DFT results

1. InP (F-43m), V_P at the (111) ISF, charge +1: PBEsol on rescaled r2SCAN geometries (VASP) (remark: not checked against measurements; the reference site may not be converged; a lower structure may be missing; uncertain by about 0.005 eV from the potential step across the fault) segregation energy (on the site nearest the fault plane, negative if bound, from the side of the polar fault on which the guest's energy is lower) -0.056 eV
2. a-InGaZnO4 model prepared by cooling at 270 K/ps, O atom (bonded to 2 In, 1 Ga and 1 Zn; 2.79 Å from the defect) at an O vacancy (charge +2; the missing O was bonded to 3 In and 1 Zn; nearest metals In at 1.8 Å, Zn at 2.2 Å, In at 2.4 Å, In at 2.6 Å and Zn at 3.3 Å): r2SCAN meta-GGA (remark: such values missed their lab check; a learned potential made the glass; includes a lasting rearrangement of the glass) quadrupole coupling C_Q of ¹⁷O 4.02 MHz, field-gradient asymmetry η 0.51
3. amorphous silicon oxycarbide with 9% C and no H (modelled as Si42C10O64), reaction Si-O + HCl → Si-Cl + H-O of one molecule with one Si-O bond, at one 1.66 Å bond picked as typical, with the attacked Si bonded to 3 O and 1 C, and the leaving O to 2 Si at an angle of 129° to the bond: PBE0-D3(BJ) on r2SCAN+rVV10 geometries (remark: the same calculation in r2SCAN+rVV10 missed its lab check on reaction energies; the glass is a bond-switching model) reaction energy (from the free gas and the empty glass, negative if favourable) 1.14 eV
4. Ru(0001), with a quarter layer of O in hcp hollows (2×2), C atom (bonded to 2 H, O and C; one of 4 alike) of intact adsorbed Si(OEt)4, coverage 0.99 per nm²: r2SCAN on r2SCAN+rVV10 geometries Bader charge of C (ground state) 0.40 e, range of the initial-state C 1s shifts over the like atoms (highest less lowest) 0.31 eV
5. Ca-Si co-doped wurtzite AlN with 8.33% Ca and 8.33% Si on the cation sites, (0001) film at -2% biaxial strain, one quasi-random Al40Ca4Si4N48 cell: r2SCAN+rVV10 (remark: not checked against measurements) static permittivity perpendicular to c (at fixed strain) 8.08, static permittivity along c (at fixed strain) 9.66
6. wurtzite Ga0.75Sc0.25N doped with 12.5% Gd on the cation sites, stress-free, one quasi-random Ga30Sc12Gd6N48 cell, lowest unconstrained path found for polarization reversal in 48 formula units: DFT-LDA (remark: not checked against measurements) switching barrier 67.5 meV per formula unit
7. Ir_3 on the (101) surface of α-cristobalite SiO2 bearing 4.9 Cl atoms per nm², lowest form found, unreacted with the surface: rev-vdW-DF2 (remark: the same calculation in r2SCAN+rVV10 missed its lab check; rests on an intact structure that is metastable against reacting with the surface) binding energy per atom against isolated adatoms (positive if bound) 1.77 eV, energy per atom relative to the bulk metal 4.18 eV, binding energy per atom against free atoms (positive if bound) 3.53 eV
8. clean silicon (001) 2×1 surface with SB steps of the rebonded type, reaction AsH3(g) → AsH2* + H* (dissociative adsorption) at two neighbouring rebonded atoms at a step's foot (bare Si and bare Si), 4.73 nm² cell: RPBE//r2SCAN+rVV10 (remark: r2SCAN+rVV10 missed its lab check on barriers; a structure isn't fully relaxed; its electronic state is in doubt; the steps were kept buckled, though a level form with spins is lower in some methods) reverse barrier 2.09 eV